Computed values

According to HSE06@PBE, Ga5AlN2P4 in Cm (-3% uniaxial strain along [010]) has a calculated minimum direct band gap of 0.893 eV.
According to r²SCAN, ZrNbO₄ in P4/mmm, #123 has a volume of 10.6 Å³/atom.
At the SevenNet-0+D3(BJ) (machine-learned potential) level, Hf₃S₄Se₂ in Cm, #8 shows a formation energy from the elements of -1.59 eV per atom.
According to revPBE+D3, B2 cesium chloride ((111) plane strained biaxially by -0.5%) has an E_strained − E_unstrained of 0.209 meV per atom and a half-trace of the in-plane stress tensor (compression negative) of -0.179 GPa.
According to HSE06@PBE, ordered Mg₀.₅Cd₀.₂₅Zn₀.₂₅O in Pm, #6 (shear strain of +2.25% between the [001] and [010] directions) has a calculated VBM–CBM gap of 2.73 eV.
According to LDA, IrCu in P6̄m2, #187 has a volume of 12.8 Å³/atom.
At the HSE06@PBE level, SnO in Cmce shows a calculated minimum direct band gap of 2.398 eV. In experiments on SnO (P4/nmm), the smallest direct gap is 2.27 eV.
According to PET-OMAD-S (machine-learned potential), MgLa₆Ga in P4/mmm, #123 has an elastic constant C44 of 13.95 GPa.
According to PBEsol, W₄Ag in I4/mmm, #139 has a length of lattice vector a of 3.224 Å, a c of 15.38 Å, a density ρ of 17.52 g/cc and a mean distance to the closest neighbouring atom of 2.698 Å.
At the AM05 level, HfMoN₂ in P6̄m2, #187 (cell parameters taken from HfZrN₂) (remark: doubtful: the average over energy may be far from the value at the Fermi level itself, and can even change the other way) shows a DOS within ~0.2 eV of EF of 0.721 states/eV per atom.
At the LDA level, CuSnO₂ in P4/nmm, #129 shows a formation energy from the elements of -1.05 eV per atom.
According to r²SCAN, LaBi2O4Cl in P4/mmm (+1.5% shear strain between [110] and [001]) has a frequency of the lowest Γ-point optical mode (negative values denote imaginary frequencies) of 51.79 1/cm.